Simulation summary

formula & space group & system & theory & average screening-induced shift of the tantalum 4f7/2 level [eV] \\
\hline
Ta3Al2C & P4132 & element: Ta & r2SCAN meta-GGA & 0.18 \\